Relaxed structures from a DFT study of these cases:
- MoCl5 adsorbed on a full inhibitor layer of butanethiol (bound by BuSH → C4H9S* + ½ H2; 5.3 per nm²) on W(110), with half a layer of O in threefold hollows (2×1)
- the reaction [C4H9S]* + MoCl5 → Cl* + [C4H9S]MoCl4 at a full inhibitor layer of butanethiol (bound by BuSH → C4H9S* + ½ H2; 5.3 per nm²) on W(110), with half a layer of O in threefold hollows (2×1)
- the reaction MoCl5 → MoCl4* + Cl* at a full inhibitor layer of butanethiol (bound by BuSH → C4H9S* + ½ H2; 5.3 per nm²) on W(110), with half a layer of O in threefold hollows (2×1)
- MoCl5 adsorbed on a full inhibitor layer of butanethiol (bound by BuSH → C4H9S* + ½ H2; 5.3 per nm²), less one molecule per cell, on W(110), with half a layer of O in threefold hollows (2×1)
- the reaction [C4H9S]* + MoCl5 → Cl* + [C4H9S]MoCl4* at a full inhibitor layer of butanethiol (bound by BuSH → C4H9S* + ½ H2; 5.3 per nm²), less one molecule per cell, on W(110), with half a layer of O in threefold hollows (2×1)
- the reaction MoCl5 → MoCl4* + Cl* at a full inhibitor layer of butanethiol (bound by BuSH → C4H9S* + ½ H2; 5.3 per nm²), less one molecule per cell, on W(110), with half a layer of O in threefold hollows (2×1)

They can include metastable forms and reference structures, such as a clean host or a free molecule. Learned potentials proposed many of the starting structures, and made any amorphous part.

A slab (C36Cl5H81MoO12S9W96, net moment 2.4 μB), relaxed in r2SCAN+rVV10 with the first 48 atoms held:
240
Lattice="13.7798 0 0 -3.9889 12.308 0 0 0 32.5" pbc="T T F"
W 4.714 0.513 6
W 11.604 0.513 6
W 0.363 1.538 6
W 7.253 1.538 6
W 2.901 2.564 6
W 9.791 2.564 6
W 5.439 3.59 6
W 12.329 3.59 6
W 1.088 4.615 6
W 7.978 4.615 6
W 3.626 5.641 6
W 10.516 5.641 6
W -0.725 6.667 6
W 6.165 6.667 6
W 1.813 7.692 6
W 8.703 7.692 6
W -2.538 8.718 6
W 4.351 8.718 6
W 0 9.744 6
W 6.89 9.744 6
W 2.538 10.77 6
W 9.428 10.77 6
W -1.813 11.795 6
W 5.077 11.795 6
W 0 0 8.235
W 6.89 0 8.235
W 2.538 1.026 8.235
W 9.428 1.026 8.235
W 5.077 2.051 8.235
W 11.967 2.051 8.235
W 0.725 3.077 8.235
W 7.615 3.077 8.235
W 3.264 4.103 8.235
W 10.154 4.103 8.235
W -1.088 5.128 8.235
W 5.802 5.128 8.235
W 1.45 6.154 8.235
W 8.34 6.154 8.235
W 3.989 7.18 8.235
W 10.879 7.18 8.235
W -0.363 8.205 8.235
W 6.527 8.205 8.235
W 2.176 9.231 8.235
W 9.066 9.231 8.235
W -2.176 10.257 8.235
W 4.714 10.257 8.235
W 0.363 11.282 8.235
W 7.253 11.282 8.235
W 11.583 0.533 10.442
W 1.081 4.632 10.435
W 3.637 5.66 10.442
W 9.431 10.783 10.436
W 4.71 0.496 10.493
W 0.353 1.574 10.461
W 7.219 1.553 10.517
W 2.909 2.569 10.452
W 9.778 2.572 10.469
W 5.417 3.591 10.51
W 12.316 3.598 10.481
W 7.939 4.613 10.466
W 10.502 5.639 10.499
W -0.728 6.665 10.467
W 6.173 6.663 10.467
W 1.813 7.696 10.475
W 8.695 7.712 10.452
W -2.531 8.721 10.473
W 4.358 8.727 10.472
W -0.02 9.743 10.526
W 6.866 9.766 10.473
W 2.541 10.755 10.481
W -1.819 11.796 10.493
W 5.053 11.803 10.479
W 0.765 3.083 12.635
W 3.183 4.163 12.64
W 4.071 7.065 12.639
W 9.024 9.154 12.593
W 7.253 11.253 12.619
W 13.611 0.021 12.658
W 6.837 0.052 12.697
W 2.474 0.942 12.657
W 9.457 1.049 12.731
W 11.901 2.076 12.707
W 7.53 3.103 12.736
W 10.047 4.179 12.689
W -1.029 5.124 12.741
W 1.408 6.174 12.688
W 8.182 6.184 12.697
W 10.884 7.159 12.7
W -0.409 8.253 12.694
W 4.652 10.262 12.745
W 0.384 11.266 12.747
W 4.901 2.077 12.812
W 6.412 8.188 12.797
W 2.253 9.196 12.764
W -2.368 10.305 12.848
O 0.841 1.398 13.774
O 4.296 5.415 13.83
O 9.24 7.537 13.818
O 7.528 9.665 13.817
O 7.841 1.378 13.869
O -0.79 3.384 13.86
O 11.118 5.438 13.857
O 2.531 7.41 13.857
O 0.605 9.531 13.885
O 5.735 11.603 13.864
O -1.231 11.65 13.9
O 5.995 3.419 13.97
W 6.23 5.415 14.198
S -1.93 8.605 14.525
S 5.368 0.369 14.559
S 3.165 2.673 14.556
S 8.586 4.687 14.635
S 10.544 2.021 14.694
S 0.079 6.14 14.722
S 3.294 10.14 14.823
S 9.855 11.081 14.754
S 6.094 7.643 15.123
H 11.626 0.011 15.527
H 3.582 7.924 15.734
H 0.521 4.027 15.816
H 10.098 6.157 15.797
H 0.52 0.834 15.88
H 7.635 9.24 15.948
H -2.057 12.097 15.947
C 11.123 0.853 16.003
H 1.853 5.197 16.043
H 4.928 2.999 16.129
C 3.877 3.259 16.14
H 3.813 4.346 16.089
C 0.769 5.064 16.057
H 8.31 7.628 16.075
H -0.141 8.596 16.094
C -1.157 8.985 16.148
C -3.14 12.119 16.072
H 7.042 0.058 16.244
C 9.46 5.35 16.154
C 3.627 8.921 16.167
H -1.118 10.076 16.186
C 6.037 0.479 16.278
C 7.419 8.221 16.273
H 5.33 12.052 16.288
H 11.144 4.042 16.442
H 6.111 1.546 16.499
H 4.65 9.121 16.476
H 11.861 1.429 16.573
Cl 6.293 5.001 16.575
H 8.627 5.736 16.738
C 9.967 0.401 16.877
H 9.597 3.365 16.927
C 10.193 4.28 16.93
H 1.171 10.974 16.991
H 4.079 0.029 17.059
H 1.673 8.889 17.103
H 9.359 1.262 17.177
H -1.966 7.296 17.189
H 10.769 8.699 17.204
C 1.13 12.039 17.227
C 3.156 2.71 17.347
H 2.09 2.945 17.299
H -0.932 5.419 17.305
C -1.965 8.385 17.278
H 3.225 1.622 17.362
C 0.154 5.535 17.366
C 2.726 9.005 17.38
H 9.095 11.476 17.417
C -3.602 11.628 17.431
H 0.348 6.609 17.479
H -3.162 10.653 17.65
C 6.994 8.18 17.734
H 7.027 11.09 17.838
H 6.228 8.942 17.918
H 2.823 9.981 17.864
H 2.772 6.939 17.997
H 6.548 7.216 17.988
C 6.47 11.988 18.129
H 8.733 9.324 18.291
H 0.245 1.253 18.365
C 10.42 4.677 18.385
H 11.05 5.57 18.445
H 4.223 7.821 18.39
C 3.132 7.904 18.37
H 1.812 0.496 18.535
H 0.437 3.745 18.523
C 0.738 0.29 18.553
H 4.85 3.098 18.609
C 3.772 3.289 18.62
H 3.689 4.38 18.597
C 0.679 4.811 18.597
H 1.768 4.878 18.61
H 8.886 7.6 18.572
C 8.188 8.442 18.649
C -1.369 8.811 18.615
H -1.291 9.902 18.63
H 4.645 10.912 18.57
H 11.17 0.326 18.659
H -0.338 8.442 18.671
C 1.519 12.299 18.68
H 12.024 3.263 18.761
H 9.462 4.951 18.834
H 2.579 12.065 18.816
H 5.422 1.06 18.883
H 10.406 2.643 19.105
Cl 7.59 2.83 19.056
C 5.329 11.61 19.061
C 11.042 3.528 19.166
H 8.746 0.186 19.351
H 0.827 10.442 19.564
H -0.373 11.732 19.581
C 0.693 11.517 19.688
H -2.271 7.259 19.844
C 2.632 8.157 19.785
C -2.157 8.344 19.827
H 1.548 8.285 19.813
H 10.622 8.777 19.828
C 3.157 2.736 19.897
H 2.07 2.841 19.896
H -0.956 5.304 19.939
C 0.13 5.378 19.898
C -3.642 12.065 19.924
H 3.386 1.676 20.02
H 0.397 6.43 20.006
H 5.689 11.133 19.974
H 9.07 11.834 19.97
C 7.774 8.648 20.099
H 11.165 3.773 20.222
H 3.078 9.067 20.194
H 7.128 9.523 20.194
H -3.098 11.145 20.153
H 2.888 7.33 20.449
Cl 5.481 5.654 20.535
H 7.224 7.785 20.476
H 0.569 0.479 20.712
H 0.983 11.779 20.708
H 3.543 3.257 20.775
H 0.533 4.844 20.76
H -1.662 8.64 20.754
H 8.637 8.799 20.75
Mo 6.991 3.993 20.924
Cl 8.717 5.246 21.718
Cl 6.226 2.245 22.164

A slab (C36Cl5H81MoO12S9W96, net moment 2.4 μB), relaxed in r2SCAN+rVV10 with the first 48 atoms held:
240
Lattice="13.7798 0 0 -3.9889 12.308 0 0 0 32.5" pbc="T T F"
W 4.714 0.513 6
W 11.604 0.513 6
W 0.363 1.538 6
W 7.253 1.538 6
W 2.901 2.564 6
W 9.791 2.564 6
W 5.439 3.59 6
W 12.329 3.59 6
W 1.088 4.615 6
W 7.978 4.615 6
W 3.626 5.641 6
W 10.516 5.641 6
W -0.725 6.667 6
W 6.165 6.667 6
W 1.813 7.692 6
W 8.703 7.692 6
W -2.538 8.718 6
W 4.351 8.718 6
W 0 9.744 6
W 6.89 9.744 6
W 2.538 10.77 6
W 9.428 10.77 6
W -1.813 11.795 6
W 5.077 11.795 6
W 0 0 8.235
W 6.89 0 8.235
W 2.538 1.026 8.235
W 9.428 1.026 8.235
W 5.077 2.051 8.235
W 11.967 2.051 8.235
W 0.725 3.077 8.235
W 7.615 3.077 8.235
W 3.264 4.103 8.235
W 10.154 4.103 8.235
W -1.088 5.128 8.235
W 5.802 5.128 8.235
W 1.45 6.154 8.235
W 8.34 6.154 8.235
W 3.989 7.18 8.235
W 10.879 7.18 8.235
W -0.363 8.205 8.235
W 6.527 8.205 8.235
W 2.176 9.231 8.235
W 9.066 9.231 8.235
W -2.176 10.257 8.235
W 4.714 10.257 8.235
W 0.363 11.282 8.235
W 7.253 11.282 8.235
W 11.595 0.534 10.431
W 1.083 4.629 10.449
W 3.628 5.666 10.442
W 4.333 8.734 10.431
W 6.867 9.771 10.44
W 9.437 10.767 10.434
W 4.701 0.511 10.489
W 7.218 1.549 10.503
W 0.364 1.573 10.467
W 2.927 2.576 10.476
W 9.779 2.575 10.474
W 12.32 3.593 10.485
W 7.941 4.626 10.491
W 10.492 5.645 10.516
W -0.719 6.658 10.466
W 6.169 6.654 10.48
W 1.796 7.695 10.472
W 8.694 7.695 10.476
W -2.531 8.714 10.464
W -0.022 9.744 10.513
W 2.536 10.76 10.461
W -1.825 11.792 10.494
W 5.057 11.808 10.457
W 5.449 3.617 10.578
W 0.774 3.081 12.645
W 4.013 7.147 12.584
W 6.364 8.289 12.615
W 9.034 9.127 12.603
W 7.263 11.253 12.592
W 9.633 12.305 12.647
W 6.823 0.031 12.655
W 2.465 0.924 12.69
W 9.491 1.019 12.73
W 11.912 2.056 12.72
W 3.212 4.189 12.654
W 10.061 4.161 12.68
W 1.401 6.153 12.73
W 10.893 7.143 12.677
W -0.43 8.238 12.691
W 2.253 9.193 12.744
W 4.639 10.286 12.728
W 0.364 11.233 12.716
W 7.539 2.998 12.785
W -1.021 5.134 12.761
W 8.093 6.163 12.848
W 4.907 2.043 12.861
W -2.355 10.265 12.858
O 0.809 1.374 13.791
O -0.801 3.367 13.845
O 9.29 7.489 13.828
O 7.499 9.655 13.784
O 5.746 11.586 13.844
O 7.883 1.278 13.862
O 11.101 5.441 13.858
O 4.263 5.541 13.896
O 2.486 7.438 13.857
O 0.616 9.528 13.859
O -1.228 11.618 13.909
W 6.089 4.963 14.051
O 6.079 3.016 14.211
S 3.151 2.611 14.518
S 5.377 0.271 14.588
S 8.552 4.483 14.58
S -1.864 8.588 14.616
S 9.835 11.005 14.702
S 10.586 1.964 14.768
S 0.11 5.974 14.823
S 6.57 7.247 14.755
S 3.373 10.059 14.81
H 4.202 7.854 15.355
H 0.809 3.717 15.469
H 7.665 12.205 15.49
H 7.665 9.007 15.8
H 8.66 7.578 15.882
C 3.914 8.72 15.942
H 0.101 8.984 15.936
H -2.073 11.962 15.916
H 7.329 0.174 15.958
H 0.469 0.655 16.009
C 11.112 0.689 16.007
C 0.521 4.619 16.008
H 5.268 11.981 15.988
H 10.292 5.136 16.05
C 7.657 7.951 16.081
C -3.15 11.938 16.084
C 6.322 0.522 16.162
H 4.783 2.703 16.24
C 3.728 2.945 16.226
C -0.959 9.097 16.152
H 6.353 1.603 16.315
H 12.293 3.938 16.316
H 3.638 4.028 16.311
C 9.255 4.867 16.256
H -1.17 10.161 16.276
H 1.888 8.188 16.368
H 4.803 9.104 16.449
Cl 6.044 4.811 16.476
H 8.695 5.751 16.55
H 1.385 4.979 16.571
C 9.905 0.124 16.74
H 11.808 1.214 16.669
H 3.286 6.235 16.835
C -0.669 4.35 16.918
C 2.825 8.322 16.919
H 1.579 11.017 17.018
H 8.175 3.19 17.078
H -1.143 7.22 17.137
H 9.338 0.925 17.226
H 3.029 1.171 17.225
H 9.919 3.079 17.246
C 2.978 2.255 17.337
H 1.924 2.524 17.311
C 9.076 3.77 17.291
H -1.031 5.291 17.346
C -1.407 8.263 17.331
H -3.29 10.2 17.334
H 7.012 10.676 17.321
C 1.675 12.072 17.296
H -2.498 8.29 17.433
C -3.547 11.262 17.383
H 4.649 0.136 17.463
C 7.227 7.754 17.526
H 9.145 11.304 17.492
H -0.07 2.417 17.644
C 3.178 7.007 17.607
H 6.974 6.716 17.734
H 6.333 8.343 17.749
H 2.666 9.108 17.667
C 6.296 11.372 17.774
H 5.409 10.775 18.01
C -0.314 3.402 18.059
H 4.163 7.086 18.079
H 1.149 6.492 18.173
H 9.26 7.59 18.203
H 8.645 9.231 18.207
C 8.376 8.196 18.435
H 0.597 3.766 18.549
H 0.334 8.735 18.494
H 3.46 11.731 18.452
H -1.8 11.845 18.482
C 2.136 6.596 18.635
C -0.751 8.729 18.626
C -2.888 11.878 18.61
C 2.478 12.197 18.589
H 0.841 0.631 18.675
H 4.668 2.405 18.663
C 3.614 2.71 18.655
H 11.457 2.845 18.652
H 3.637 3.805 18.663
C 8.956 4.384 18.686
H 8.126 5.097 18.68
H 6.658 0.949 18.795
H -1.036 9.767 18.827
H 11.732 0.251 18.896
H 9.862 4.959 18.912
C 12.366 3.253 19.097
H 2.386 5.645 19.113
C 6.853 11.947 19.068
H 2.043 7.345 19.426
H 12.113 4.218 19.545
H 10.095 0.272 19.554
H 7.77 2.813 19.576
H -0.784 6.817 19.647
H 1.6 10.494 19.604
H 9.509 2.604 19.808
C 8.706 3.344 19.767
C -1.124 7.844 19.808
H 7.119 11.157 19.773
C 1.76 11.562 19.771
C 2.928 2.214 19.919
H 12.668 2.581 19.904
C 8.044 8.068 19.913
H -3.022 10.109 19.857
C -3.274 11.171 19.902
H 0.783 12.027 19.927
H 2.96 1.126 19.997
H 1.878 2.515 19.951
H -2.208 7.814 19.951
H 9.433 11.246 20.087
H 7.826 7.031 20.18
H 7.174 8.679 20.167
Cl 5.474 5.313 20.279
Cl 4.375 9.194 20.294
H 8.869 8.406 20.543
H -0.672 8.2 20.735
H 2.335 11.666 20.692
H 3.418 2.628 20.802
H 8.625 3.808 20.751
H -2.755 11.601 20.761
Mo 4.779 7.203 21.365
Cl 2.818 6.618 22.312
Cl 6.219 7.634 23.037

A slab (C36Cl5H81MoO12S9W96, net moment 1.9 μB), relaxed in r2SCAN+rVV10 with the first 48 atoms held:
240
Lattice="13.7798 0 0 -3.9889 12.308 0 0 0 32.5" pbc="T T F"
W 4.714 0.513 6
W 11.604 0.513 6
W 0.363 1.538 6
W 7.253 1.538 6
W 2.901 2.564 6
W 9.791 2.564 6
W 5.439 3.59 6
W 12.329 3.59 6
W 1.088 4.615 6
W 7.978 4.615 6
W 3.626 5.641 6
W 10.516 5.641 6
W -0.725 6.667 6
W 6.165 6.667 6
W 1.813 7.692 6
W 8.703 7.692 6
W -2.538 8.718 6
W 4.351 8.718 6
W 0 9.744 6
W 6.89 9.744 6
W 2.538 10.77 6
W 9.428 10.77 6
W -1.813 11.795 6
W 5.077 11.795 6
W 0 0 8.235
W 6.89 0 8.235
W 2.538 1.026 8.235
W 9.428 1.026 8.235
W 5.077 2.051 8.235
W 11.967 2.051 8.235
W 0.725 3.077 8.235
W 7.615 3.077 8.235
W 3.264 4.103 8.235
W 10.154 4.103 8.235
W -1.088 5.128 8.235
W 5.802 5.128 8.235
W 1.45 6.154 8.235
W 8.34 6.154 8.235
W 3.989 7.18 8.235
W 10.879 7.18 8.235
W -0.363 8.205 8.235
W 6.527 8.205 8.235
W 2.176 9.231 8.235
W 9.066 9.231 8.235
W -2.176 10.257 8.235
W 4.714 10.257 8.235
W 0.363 11.282 8.235
W 7.253 11.282 8.235
W 11.596 0.526 10.438
W 1.076 4.632 10.444
W 4.338 8.731 10.444
W 4.715 0.519 10.484
W 0.345 1.568 10.457
W 7.232 1.551 10.517
W 2.904 2.574 10.457
W 9.79 2.564 10.457
W 5.431 3.599 10.505
W 12.314 3.594 10.471
W 7.98 4.62 10.48
W 3.609 5.665 10.463
W 10.496 5.653 10.51
W -0.726 6.668 10.463
W 6.168 6.67 10.456
W 1.799 7.698 10.472
W 8.691 7.697 10.503
W -2.536 8.728 10.482
W -0.025 9.755 10.519
W 6.874 9.765 10.463
W 2.536 10.769 10.469
W 9.43 10.775 10.451
W -1.823 11.807 10.503
W 5.07 11.8 10.476
W 2.477 0.944 12.644
W 0.725 3.044 12.631
W 3.994 7.128 12.633
W 9.01 9.144 12.637
W 7.264 11.23 12.635
W 6.85 0.046 12.676
W 13.619 0.018 12.678
W 9.485 1.007 12.717
W 11.887 2.052 12.7
W 7.64 3.056 12.726
W 3.107 4.128 12.695
W 10.095 4.153 12.673
W 5.757 5.039 12.656
W -1.032 5.132 12.737
W 1.372 6.171 12.721
W 10.891 7.176 12.717
W 6.369 8.212 12.691
W -0.42 8.267 12.693
W 2.224 9.216 12.749
W 4.645 10.254 12.727
W 0.374 11.278 12.745
W 8.173 6.158 12.85
W 4.894 2.083 12.851
W -2.372 10.305 12.863
O 0.897 1.418 13.811
O -0.84 3.372 13.846
O 4.178 5.505 13.838
O 11.117 5.453 13.85
O 7.436 9.594 13.823
O 5.72 11.571 13.841
O 7.893 1.339 13.872
O 6.045 3.438 13.888
O 2.458 7.47 13.865
O 9.292 7.546 13.876
O 0.598 9.55 13.888
O -1.232 11.661 13.903
S 5.386 0.372 14.522
S -1.909 8.606 14.547
S 8.681 4.439 14.614
S 3.339 2.807 14.735
S 6.632 6.878 14.723
Cl 10.737 1.736 14.819
S 0.069 6.066 14.77
S 3.346 10.125 14.769
S 9.793 11.092 14.772
H 4.104 7.921 15.442
H 0.551 3.88 15.721
H 7.841 8.673 15.816
H -2.084 12.129 15.845
H 0.46 0.824 15.907
H 5.338 3.529 15.914
H 10.598 4.023 16.01
H 4.047 4.712 16.018
C 0.731 4.907 16.049
C 3.966 8.87 15.958
H 7.149 0.199 16.142
C 4.271 3.647 16.104
C 9.737 4.679 16.131
H 1.807 5.088 16.1
H 10.077 5.713 16.051
H 8.584 7.096 16.111
C 7.639 7.636 16.088
C -3.152 12.121 16.065
C 6.104 0.503 16.216
H -0.156 8.559 16.171
C -1.175 8.945 16.205
H 4.935 9.264 16.266
H -1.145 10.036 16.271
H 6.056 1.566 16.461
H 1.98 8.663 16.754
H 1.345 10.91 16.826
C 3.008 8.733 17.131
H 0.251 12.248 17.129
H -1.998 7.225 17.188
H 10.713 8.618 17.182
C 1.305 11.95 17.163
H -1.027 4.974 17.28
C -2.02 8.314 17.295
H 4.015 1.984 17.45
C 3.834 3.063 17.432
C 8.975 4.41 17.41
H 8.03 4.964 17.415
C 0.036 5.229 17.363
H 3.077 6.6 17.398
C 6.88 7.518 17.392
H 6.008 8.168 17.361
H 8.723 3.346 17.485
H 0.089 6.31 17.54
H 6.503 6.495 17.524
C -3.449 11.665 17.48
H 2.755 3.185 17.555
H -3.2 10.612 17.625
Cl 5.756 11.69 17.596
H 9.266 11.776 17.697
H 3.068 9.632 17.752
Cl 11.94 1.883 17.928
C 3.304 7.499 17.985
H 2.437 0.017 18.227
H 1.223 1.274 18.166
H 4.369 7.452 18.214
C 1.378 0.221 18.425
H 0.606 3.429 18.396
H 10.193 5.861 18.411
H 5.644 3.557 18.494
H 8.076 8.943 18.469
C 4.564 3.714 18.605
H 10.723 4.207 18.649
C 0.643 4.51 18.561
H 1.7 4.788 18.64
H 4.408 4.799 18.573
C 9.834 4.843 18.601
C 7.718 7.915 18.599
H 2.915 11.786 18.566
C 1.861 12.078 18.574
H 8.603 7.275 18.66
C -1.499 8.723 18.67
H -1.418 9.814 18.711
H -0.477 8.345 18.79
H 5.848 0.826 18.865
H 1.448 7.529 19.113
C 2.525 7.494 19.291
H 1.09 10.199 19.331
Mo 10.575 0.736 19.41
C 1.098 11.257 19.602
H 10.392 8.62 19.728
H 0.059 11.586 19.69
H -1.117 4.507 19.823
H 11.351 7.14 19.832
C -2.37 8.23 19.817
C 1.077 0.021 19.901
C 4.093 3.161 19.945
C -0.081 4.846 19.857
C 9.096 4.797 19.93
H 8.193 5.409 19.9
H 2.731 6.598 19.88
C 6.902 7.814 19.88
H 2.789 8.362 19.9
H 6.075 8.527 19.865
H 4.246 2.08 19.997
H -0.074 5.924 20.043
H 6.481 6.811 20
H 0.09 0.415 20.145
Cl 8.446 1.173 20.132
H 3.027 3.349 20.093
H 8.809 3.778 20.186
H -2.893 11.269 20.175
S 7.43 11.161 20.292
H 1.808 0.543 20.523
H 1.562 11.347 20.587
H 0.386 4.354 20.712
H 9.73 5.166 20.739
H 4.637 3.613 20.776
H 7.507 8.03 20.763
H -1.969 8.554 20.778
Cl 11.428 2.137 21.136
C 8.066 11.374 21.991
H 8.694 12.262 22.018
H 8.689 10.49 22.162
H 6.296 12.301 22.753
H 6.334 10.556 22.977
C 6.947 11.463 23.016
H 12.096 0.265 24.436
C 7.495 11.665 24.424
H 8.163 10.836 24.682
H 9.708 0.304 25.224
H 5.781 10.87 25.49
C 6.385 11.779 25.46
H 6.787 11.946 26.46

A slab (C32ClH72O12S8W96), relaxed in r2SCAN+rVV10 with the first 48 atoms held:
221
Lattice="13.7798 0 0 -3.9889 12.308 0 0 0 32.5" pbc="T T F"
W 4.714 0.513 6
W 11.604 0.513 6
W 0.363 1.538 6
W 7.253 1.538 6
W 2.901 2.564 6
W 9.791 2.564 6
W 5.439 3.59 6
W 12.329 3.59 6
W 1.088 4.615 6
W 7.978 4.615 6
W 3.626 5.641 6
W 10.516 5.641 6
W -0.725 6.667 6
W 6.165 6.667 6
W 1.813 7.692 6
W 8.703 7.692 6
W -2.538 8.718 6
W 4.351 8.718 6
W 0 9.744 6
W 6.89 9.744 6
W 2.538 10.77 6
W 9.428 10.77 6
W -1.813 11.795 6
W 5.077 11.795 6
W 0 0 8.235
W 6.89 0 8.235
W 2.538 1.026 8.235
W 9.428 1.026 8.235
W 5.077 2.051 8.235
W 11.967 2.051 8.235
W 0.725 3.077 8.235
W 7.615 3.077 8.235
W 3.264 4.103 8.235
W 10.154 4.103 8.235
W -1.088 5.128 8.235
W 5.802 5.128 8.235
W 1.45 6.154 8.235
W 8.34 6.154 8.235
W 3.989 7.18 8.235
W 10.879 7.18 8.235
W -0.363 8.205 8.235
W 6.527 8.205 8.235
W 2.176 9.231 8.235
W 9.066 9.231 8.235
W -2.176 10.257 8.235
W 4.714 10.257 8.235
W 0.363 11.282 8.235
W 7.253 11.282 8.235
W 11.598 0.528 10.44
W 1.074 4.632 10.446
W 4.338 8.736 10.445
W 4.715 0.518 10.481
W 7.232 1.549 10.51
W 0.342 1.566 10.461
W 2.904 2.571 10.456
W 9.791 2.564 10.457
W 5.429 3.594 10.505
W 12.314 3.595 10.472
W 7.98 4.619 10.476
W 3.607 5.664 10.463
W 10.498 5.653 10.509
W -0.724 6.668 10.464
W 6.166 6.671 10.452
W 1.801 7.7 10.474
W 8.691 7.697 10.501
W -2.535 8.727 10.48
W -0.021 9.757 10.519
W 6.873 9.768 10.462
W 2.54 10.77 10.471
W 9.432 10.775 10.451
W -1.824 11.805 10.505
W 5.071 11.807 10.482
W 2.483 0.941 12.642
W 0.723 3.037 12.628
W 5.753 5.04 12.645
W 3.992 7.125 12.627
W 9.012 9.146 12.634
W 7.261 11.224 12.635
W 6.841 0.05 12.675
W 13.62 0.014 12.683
W 9.491 1.004 12.721
W 11.883 2.051 12.71
W 7.643 3.057 12.728
W 3.103 4.12 12.695
W 10.108 4.151 12.662
W -1.03 5.135 12.749
W 1.37 6.166 12.73
W 10.893 7.172 12.717
W 6.369 8.219 12.683
W -0.415 8.263 12.687
W 4.641 10.255 12.741
W 0.378 11.274 12.735
W 8.169 6.168 12.836
W 2.237 9.221 12.761
W 4.901 2.08 12.853
W -2.371 10.301 12.864
O 0.906 1.416 13.819
O 4.178 5.5 13.834
O 7.449 9.592 13.836
O 7.907 1.334 13.88
O -0.837 3.371 13.85
O 6.04 3.44 13.883
O 11.114 5.448 13.867
O 2.462 7.463 13.867
O 9.293 7.546 13.871
O 0.606 9.551 13.886
O 5.722 11.58 13.854
O -1.222 11.658 13.899
S -1.894 8.596 14.548
S 5.394 0.369 14.555
S 8.651 4.433 14.55
S 3.345 2.805 14.739
S 6.61 6.861 14.689
S 0.089 6.025 14.808
S 3.38 10.072 14.824
S 9.826 11.078 14.775
Cl 10.822 1.707 14.908
H 4.288 7.888 15.407
H 0.724 3.79 15.551
H 0.742 0.776 15.893
H 5.358 3.536 15.881
H 8.62 7.474 15.891
H -1.988 11.865 15.946
H 10.558 4.178 15.968
H 4.067 4.715 16.005
C 0.682 4.772 16.022
C 3.971 8.762 15.973
H 7.242 0.233 16.078
C 4.294 3.65 16.087
C 7.558 7.592 16.101
H 7.342 8.663 16.11
C -3.057 12.027 16.085
C 6.203 0.536 16.21
C 9.521 4.436 16.179
H -0.118 8.511 16.151
C -1.141 8.884 16.205
H 1.697 5.074 16.299
H -1.121 9.969 16.33
H 2.039 7.971 16.421
H 6.163 1.6 16.453
H 9.473 5.466 16.541
H 4.851 9.189 16.465
H 8.763 2.48 16.606
H 1.43 10.954 16.826
H -1.253 4.48 16.9
H -2.006 7.111 17.033
C 2.893 8.382 16.972
C 8.846 3.448 17.11
C -0.249 4.775 17.224
H 7.141 5.793 17.197
H 10.77 8.537 17.209
C 1.464 11.98 17.205
H 4.411 0.005 17.276
H 7.825 3.779 17.329
C -1.974 8.183 17.259
H 3.991 1.972 17.399
C 3.886 3.062 17.423
H 3.773 6.481 17.43
C 7.125 6.876 17.367
H 2.539 9.27 17.508
C -3.534 11.613 17.466
H 2.824 3.249 17.6
H -0.339 5.796 17.614
H 6.085 7.123 17.596
H 10.256 10.522 17.567
H 9.205 11.924 17.609
H 0.182 2.815 17.989
C 3.402 7.355 17.978
H 10.632 2.905 18.152
C 0.229 3.852 18.339
H 9.048 6.94 18.319
H 1.379 1.003 18.422
C 9.634 3.282 18.403
H 5.767 3.371 18.416
H -1.62 11.871 18.396
H 1.284 4.061 18.546
H 1.473 6.506 18.474
H 4.263 7.77 18.514
H 3.131 11.603 18.505
C -2.647 12.223 18.548
C 4.711 3.616 18.58
H 4.654 4.711 18.585
C 8.013 7.205 18.561
C 2.115 12.008 18.583
H -0.377 8.036 18.686
H 8.011 8.287 18.737
C -1.407 8.408 18.656
H 6.216 0.739 18.915
H 8.822 1.346 18.921
H 9.78 4.262 18.874
H -1.346 9.485 18.853
C 2.344 6.923 18.983
H 1.182 10.182 19.291
C 8.952 2.331 19.375
H 12.156 3.843 19.477
H 11.44 6.661 19.541
C -0.557 4.014 19.633
H 2.003 7.77 19.584
C 1.318 11.218 19.613
H 7.961 2.699 19.655
H 7.576 5.384 19.651
H 2.726 6.162 19.668
C -2.235 7.731 19.74
H 0.322 11.648 19.75
C 7.574 6.465 19.818
H 10.54 8.157 19.786
H 4.313 1.972 19.938
C 4.254 3.064 19.924
H -0.439 5.026 20.029
C -3.108 11.879 19.956
H 3.214 3.336 20.124
H 6.558 6.749 20.105
H -3.124 10.796 20.11
H 9.661 12.252 20.139
H 9.532 2.206 20.291
H -0.214 3.314 20.398
H 1.813 11.207 20.585
H 1.539 0.005 20.712
H 4.864 3.443 20.747
H 8.233 6.675 20.663
H -1.777 7.846 20.725
